Compound; Case; Functional; Remark; Result
antiparallel (AP) GaSe-type AlSe on SnS2, stacked AbC AccA from bottom to top; sites lettered from the bottom, anions in capitals, strained to a common lattice; rev-vdW-DF2; not checked against measurements; "Δφ (electrostatic potential in vacuum, above minus below) 175.1 mV; interlayer shear mode (SM) frequency for rigid layers 17.8 cm^-1; ω_LBM (rigid layers) 32.1 cm^-1"
HfSSe (S-Hf-Se from the top) on HfSe2 in the AbC CbA stacking; sites lettered from the bottom, anions in capitals, strained to a common lattice; optB86b-vdW; not checked against measurements; Δφ (electrostatic potential in vacuum, above minus below) 42.6 mV
ZrS2-supported PtSSe layer (Se-Pt-S bottom to top) in the registry halfway between AbC AbC and AbC BcA; sites lettered from the bottom, anions in capitals, strained to a common lattice; rev-vdW-DF2; not checked against measurements; Δφ (electrostatic potential in vacuum, above minus below) -597.0 mV
SnSe2-supported ZrSSe layer (S-Zr-Se bottom to top) in the registry halfway between AbC AbC and AbC BcA; sites lettered from the bottom, anions in capitals, strained to a common lattice; HSE06-D3(BJ) on r2SCAN+rVV10 geometries; not checked against measurements; Δφ (electrostatic potential in vacuum, above minus below) -70.3 mV
antiparallel-stacked CaI2 bilayer in the AbC AcB configuration; sites lettered from the bottom, anions in capitals; optB86b-vdW; not checked against measurements; "Δφ (electrostatic potential in vacuum, above minus below) -5.7 mV; interlayer shear mode (SM) frequency for rigid layers 12.5 cm^-1; ω_LBM (rigid layers) 24.8 cm^-1; site-averaged interlayer electrostatic potential difference φ_upper − φ_lower -6.6 mV"
bilayer of SnSSe (S-Sn-Se from the bottom) in AbC BcA stacking; sites lettered from the bottom, anions in capitals; rev-vdW-DF2; not checked against measurements; "Δφ (electrostatic potential in vacuum, above minus below) 605.7 mV; interlayer shear mode (SM) frequency for rigid layers 13.9 cm^-1; ω_LBM (rigid layers) 28.1 cm^-1"
a bilayer of PtSSe (Se-Pt-S from the bottom) on PtSe2 in AbC CaB stacking; sites lettered from the bottom, anions in capitals, strained to a common lattice; rev-vdW-DF2; not checked against measurements; Δφ (electrostatic potential in vacuum, above minus below) -700.8 mV
heterobilayer of parallel GaSe-type InS stacked on SnSe2 in the AbC BccB configuration; sites lettered from the bottom, anions in capitals, strained to a common lattice; rev-vdW-DF2; not checked against measurements; "Δφ (electrostatic potential in vacuum, above minus below) 10.8 mV; interlayer shear mode (SM) frequency for rigid layers 14.4 cm^-1; ω_LBM (rigid layers) 27.0 cm^-1"